{"compound": "Au4Zn2In", "space_group": "R-3m", "method": "DFT (r2SCAN)", "energy width ΔE of the hyperbolic window [eV]": 0.00, "mean imaginary dielectric constant ε₂ due to interband transitions at wavelengths of 800 to 2500 nm": 51}
{"compound": "SrRh", "space_group": "Cmcm", "method": "DFT (r2SCAN)", "average Bader charge of Sr [e]": 1.28, "average Bader charge of Rh [e]": -1.28}
{"compound": "Ca2PdGe3", "space_group": "P6/mmm", "method": "DFT (r2SCAN)", "incompressibility [GPa]": 66}
{"compound": "Cl2CrI", "space_group": "C2/m", "method": "r2SCAN+U+rVV10", "m*_DOS,h [m₀]": 5.5, "effective DOS N_v (T = 300 K) [cm^-3]": 3.2e+20, "splitting between the top valence band and the next same-spin band [eV]": 0.05}
{"compound": "GaOSc4Sn", "space_group": "Cmcm", "method": "DFT (r2SCAN)", "mean Bader atomic volume of scandium [Å3]": 12.4, "mean Bader atomic volume of gallium [Å3]": 35.0, "mean Bader atomic volume of tin [Å3]": 39.2, "mean Bader atomic volume of oxygen [Å3]": 12.1}
{"compound": "GaLaO3", "space_group": "I4/mcm", "method": "r2SCAN shifted to the HSE06 gap", "long-wavelength index of refraction": 2.08, "ion-clamped dielectric constant": 4.33, "n at 589 nm": 2.12, "birefringence Δn at long wavelengths": 0.050, "birefringence at 589 nm": 0.053, "reciprocal dispersive power": 40}
{"compound": "CrKO4Tl", "space_group": "Cmcm", "method": "r2SCAN+SOC", "magnitude of the valence-band spin splitting [meV]": 0.00, "valence-band spin-splitting strength α_v [eV Å]": 0.00, "conduction-band spin splitting [meV]": 0.00, "k-linear conduction-band spin-splitting coefficient [eV Å]": 0.00}
{"compound": "Ca2Co6P5", "space_group": "I4/mmm", "method": "DFT (r2SCAN)", "mean Bader atomic volume of calcium [Å3]": 11.8, "mean Bader atomic volume of cobalt [Å3]": 11.2, "mean Bader atomic volume of phosphorus [Å3]": 16.3}
{"compound": "O6PaRa2Sr", "space_group": "C2/m", "method": "DFT (r2SCAN)", "magnitude of the O spin magnetic moment with spin-orbit coupling [μB]": 0.10, "net μ_spin (SOC) [μB per formula unit]": 0.70}
{"compound": "Zr6In2Al", "space_group": "P-62m", "method": "DFT (r2SCAN)", "ρλ product along the least favorable axis [×10⁻¹⁶ Ω m²]": 48.2}
{"compound": "NiSb2Se4", "space_group": "C2/m", "method": "r2SCAN+rVV10", "B/G": 2.18, "longitudinal acoustic velocity [km/s]": 2.83, "transverse acoustic velocity [km/s]": 1.51, "mean sound speed [km/s]": 1.69, "Θ_D [K]": 172, "lower limit of lattice thermal conductivity [W/(m·K)]": 0.38}
{"compound": "Ag8Al4Ba", "space_group": "I4/mmm", "method": "DFT (r2SCAN)", "elastic modulus c11 [GPa]": 135, "elastic modulus c12 [GPa]": 56.5, "elastic modulus c13 [GPa]": 51.2, "elastic modulus c33 [GPa]": 146, "elastic modulus c44 [GPa]": 11.3, "elastic modulus c66 [GPa]": 25.1}
{"compound": "Ca2Ni2Ge", "space_group": "Fdd2", "method": "DFT (r2SCAN)", "real part of the relative permittivity at 633 nm": -3.1, "imaginary dielectric function ε_2(633 nm)": 14}
{"compound": "FeCo2NiN", "space_group": "P4/mmm", "method": "DFT (r2SCAN)", "Fe magnetic moment [μB]": 2.66, "Co magnetic moment [μB]": 1.53, "Ni magnetic moment [μB]": 0.83, "N magnetic moment [μB]": 0.09}
{"compound": "F8HgLaRb2", "space_group": "P-1", "method": "r2SCAN shifted to the HSE06 gap", "refractive index n at 43° from [010] (λ = 589 nm)": 1.50, "n (λ = 589 nm, E at 38° to c)": 1.75, "refractive index n at 48° from [010] (λ = 589 nm)": 1.78}
{"compound": "ordered BaGa2Sn0.5Ge1.5", "space_group": "P-4m2", "system": "119Sn Mössbauer spectrum", "method": "DFT (r2SCAN)", "δ(Sn) relative to CaSnO3 or SnO2 [mm/s]": 2.32, "tin quadrupole splitting Δ [mm/s]": 1.44, "electric field gradient (EFG) V_zz at tin nuclei [×10²¹ V/m²]": -17.3, "tin electric field gradient (EFG) asymmetry parameter": 0.00}